formula, symmetry, case, functional, remark, result
CrIrPd6, P4/mmm, -, r2SCAN-L, doubtful, density of states within about 0.2 eV of the Fermi energy 1.264 states/eV per atom; spin polarization near the Fermi level 28.61 %; max. atomic spin moment m_s 3.232 μB
AuPd₃, Cmmm, under an applied pressure of 6 GPa, OFR2, -, density of states within about 0.2 eV of the Fermi energy 1.421 states/eV per atom; Fermi-surface average of v_F 2.838 10⁵ m/s
CePt, Cmcm, under uniaxial strain of +3.6% in the [100] direction, PBEsol, -, density of states within about 0.2 eV of the Fermi energy 3.271 states/eV per atom; Fermi-surface average of v_F 1.217 10⁵ m/s; spin polarization near the Fermi level 50.71 %; max. atomic spin moment m_s 0.379 μB; energy difference ΔE with respect to the unstrained lattice 5.904 meV atom⁻¹; uniaxial normal stress (compression negative) 2.201 GPa
S₃Se₂TeZr₃, P3m1, "(0001) plane strained biaxially by +1.6%, remaining dimensions unchanged", rev-vdW-DF2, -, density of states within about 0.2 eV of the Fermi energy 0.214 states/eV per atom; energy difference ΔE with respect to the unstrained lattice 4.977 meV atom⁻¹; direction-averaged in-plane stress σ_ip (positive for tension) 1.966 GPa
Hf2NbIn, Cmcm, -, r2SCAN, -, density of states within about 0.2 eV of the Fermi energy 0.849 states/eV per atom; modulus of rigidity (Hill average) 50.19 GPa; VRH-averaged elastic modulus E 132.4 GPa; ν_VRH 0.319; longitudinal wave velocity of the polycrystalline aggregate 4.077 km s⁻¹; transverse wave speed c_T in a polycrystalline solid 2.101 km s⁻¹
GeNi₃RuSi, P6̄m2, -, r2SCAN, -, density of states within about 0.2 eV of the Fermi energy 0.613 states/eV per atom
Al₃Pt₂, P3̄m1, under uniaxial strain of +2% in the [112̄0] direction, BLYP, -, density of states within about 0.2 eV of the Fermi energy 0.178 states/eV per atom
ZnSnGePAs, P1, -1% biaxial strain in the (001) plane, LDA, -, density of states within about 0.2 eV of the Fermi energy 0.039 states/eV per atom; energy difference ΔE with respect to the unstrained lattice 1.907 meV atom⁻¹; direction-averaged in-plane stress σ_ip (positive for tension) -1.471 GPa
AuBe5-type Cu₅Lu, -, -, r2SCAN-L, -, density of states within about 0.2 eV of the Fermi energy 0.569 states/eV per atom
MoNi₂Ti₄W, P4/mmm, -, HSE06, -, density of states within about 0.2 eV of the Fermi energy 0.592 states/eV per atom
CoHfMnPt, Pmmm, (001) plane strained biaxially by +1%, r2SCAN-L, -, density of states within about 0.2 eV of the Fermi energy 0.483 states/eV per atom; Fermi-surface average of v_F 3.869 10⁵ m/s; spin polarization near the Fermi level -82.71 %; max. atomic spin moment m_s 3.280 μB
CaScIrPt, Amm2, -, r2SCAN, doubtful: it relaxed to a cell whose proportions differ from the given one's by over 8%, density of states within about 0.2 eV of the Fermi energy 0.269 states/eV per atom; Fermi-surface average of v_F 4.639 10⁵ m/s
Au₂Pb₃, P6₃/mmc, "(0001) plane strained biaxially by +1%, remaining dimensions unchanged", r2SCAN, -, density of states within about 0.2 eV of the Fermi energy 0.487 states/eV per atom; energy difference ΔE with respect to the unstrained lattice 2.241 meV atom⁻¹; direction-averaged in-plane stress σ_ip (positive for tension) 1.269 GPa
Se₄Te₂VW₂, P3m1, (0001) plane strained biaxially by -3%, rVV10, -, density of states within about 0.2 eV of the Fermi energy 0.293 states/eV per atom; spin polarization near the Fermi level -24.64 %; max. atomic spin moment m_s 0.702 μB; direction-averaged in-plane stress σ_ip (positive for tension) -4.549 GPa
W2Co3PtNi2, Pmm2, -1.5% uniaxial strain along [001], PBEsol, -, density of states within about 0.2 eV of the Fermi energy 0.799 states/eV per atom; energy difference ΔE with respect to the unstrained lattice 2.517 meV atom⁻¹; uniaxial normal stress (compression negative) -4.378 GPa
Pd₃Pt₂RuSi₃, Amm2, -, rVV10, -, density of states within about 0.2 eV of the Fermi energy 0.519 states/eV per atom